DFT results

TiIrRuSn (space group I4̄m2, No. 119) / DFT (PBEsol) / bulk modulus B 231 GPa
HfWCu (space group P4/nmm, No. 129) / HSE06 hybrid DFT / bulk modulus B 178 GPa
MnNiSe₂ (space group P4̄m2, No. 115) / r2SCAN+rVV10 (remark: doubtful: it relaxed to a cell whose proportions differ from the given one's by over 8%) / bulk modulus B 25 GPa
ZrPd₃Au₂ (space group Cmmm, No. 65) / DFT (PBEsol) / bulk modulus B 186 GPa
SrPdP (space group P-6m2) / DFT (PBEsol) / bulk modulus B 83 GPa
Sc₄In₂YN₇ (space group R3m, No. 160) / PET-MAD-S 1.6+D3(BJ) (machine-learned potential) / bulk modulus B 189 GPa
NbTa₂C₂ (space group R3̄m, No. 166) / MACE-MPA-0 (machine-learned potential) / bulk modulus B 307 GPa
ZnPdAu6 (space group I4/mmm) / DFT (PBEsol) / bulk modulus B 171 GPa
SbInS3 (space group P21/m) / DFT (PBEsol) / bulk modulus B 25 GPa
Ag2CuSnS4 (space group I-4) / SevenNet-l3i5 (machine-learned potential) / bulk modulus B 56 GPa
Ga₅In₂As₄Sb₃ (space group R3m, No. 160) / SevenNet-l3i5 (machine-learned potential) / bulk modulus B 43 GPa
TaAsO₅ (space group P4/n, No. 85) / SevenNet-0 (machine-learned potential) / bulk modulus B 67 GPa
InBP₂ (space group R3m, No. 160) / PET-OMAD-S (machine-learned potential) / bulk modulus B 88 GPa
Mg₃VO₄ (space group P2/c, No. 13) / DFT (PBEsol) / bulk modulus B 167 GPa
Mg₂ScCu (space group F4̄3m, No. 216) / HSE06 hybrid DFT / bulk modulus B 57 GPa
BiAlF₆ (space group R3̄, No. 148) / SevenNet-l3i5 (machine-learned potential) / bulk modulus B 13 GPa
HfNbIr₄Zn₂ (space group P4/mmm, No. 123) / DFT (PBEsol) / bulk modulus B 247 GPa
SrMg3O4 (space group Cmmm) / DFT (PBEsol) / bulk modulus B 133 GPa
RbIrS₂ (space group P3̄m1, No. 164) / DFT (PBEsol) / bulk modulus B 78 GPa
LaYO₂ (space group R3̄m, No. 166) / r2SCAN meta-GGA / bulk modulus B 99 GPa
YAgSn2S4 (space group P2/m) / DFT-LDA / bulk modulus B 75 GPa
NbNi₂ (space group Immm, No. 71) / DFT (PBEsol) / bulk modulus B 218 GPa
MgPtCuSn (space group F4̄3m, No. 216) / DFT (PBEsol) / bulk modulus B 123 GPa
SnGe3Si8 (space group P3m1) / PET-MAD-S 1.6 (machine-learned potential) / bulk modulus B 77 GPa